DFT results

RPBE + transition-state theory with a kT/h prefactor run on an N dangling bond (backed by two Si) near the interface of Si2N2O on Si(001), 4.7 Å into the amorphous Si2N2O from interface 2, total charge 0, reaction: N-H + H′2 → N-H′ + HH′ (remark: one path at one site in one model; not checked against measurements) finished: log10 of the zero-point-corrected forward rate per second (at 125 °C) = -19.0, log10 of the zero-point-corrected forward rate per second (at 400 °C) = -5.7, log10 of the zero-point-corrected reverse rate per second (at 125 °C) = -19.0, log10 of the zero-point-corrected reverse rate per second (at 400 °C) = -5.7
HISS run on H2O impurity (one molecule, intact or as two OH) in underdense amorphous InGaZnO4 (5.24 g/cm³), at a site beside a void where it rests at charge 0 as two hydroxyls, with O bonded to Zn at 2.10 Å, Zn at 2.25 Å, In at 2.26 Å, and O bonded to Ga at 1.93 Å, Zn at 1.95 Å (remark: a learned potential made the glass; not checked against measurements, and a related check on crystals missed; one site in one model) finished: energy as two hydroxyls less that as the whole molecule = -0.12 eV
r2SCAN+rVV10 run on a free-standing (001) film of 6 cation layers cut from θ (C2/m) Al2O3, indexed on a 11.8 × 2.9 × 5.6 Å cell, 2×1 cell, with 2 HCl taken up on each face per 34 Å² cell (remark: not checked against measurements; sensitive to the arrangement of H; the k-mesh can miss a band edge) finished: ionisation energy (mean of both faces) = 6.13 eV, electron affinity (mean of both faces) = 2.51 eV, calculated band gap (counting any surface states) = 3.62 eV
HSE06 run on alpha-quartz GeO2, Si dopant on a Ge site, global-minimum configuration found for each charge state (remark: not checked against measurements) finished: relaxation volume (charge 0) = -3.9 Å³, slope of the formation energy with tensile biaxial strain in the (001) plane (charge 0) = 7 meV/%, slope of the formation energy with tensile strain under uniaxial stress along [100] (charge 0, minimum over orientations) = -1 meV/%, slope of the formation energy with tensile strain under uniaxial stress along [100] (charge 0, maximum over orientations) = 5 meV/%
r2SCAN-D4//ωB97X-D3(BJ) run on the reactant complex of the gas-phase insertion SiHCl3 + SiH2 → SiH2ClSiHCl2, singlet (remark: not checked against measurements) finished: enthalpy at 298 K relative to the separated reactants = -37.6 kJ/mol
rev-vdW-DF2 run on stack of α-In2Se3 (fourfold side down), α-In2Se3 (fourfold side up) and α-In2Se3 (fourfold side down) (bottom to top) in AbBcA BcAaB AbBcA stacking, site letters run upward through the stack, cations lowercase and anions uppercase (remark: not checked against measurements) finished: lattice constant (fixed at the lone layer's) = 4.057 Å, interlayer binding energy (per interface) = 16.66 meV/Å², electrostatic potential step (vacuum above minus below) = -1166.1 mV, out-of-plane 2D polarization (positive upward) = -10.325 pC/m
PBEsol run on Ag_6 on monolayer h-BN, unreacted on the surface (remark: the same calculation in r2SCAN+rVV10 missed its lab check) finished: energy of the heaped or upright form less the flat-lying form = 0.11 eV
r²SCAN run on Pt (space group Fm-3m), interstitial H at the intrinsic stacking fault on (111) finished: Bader charge of H (on the lowest site in the fault) = -0.02 e, distance from H to its nearest atom (on the lowest site in the fault) = 1.75 Å, Bader charge of H (far from the fault) = -0.06 e, distance from H to its nearest atom (far from the fault) = 1.805 Å, relaxation volume (far from the fault) = 4.0 Å³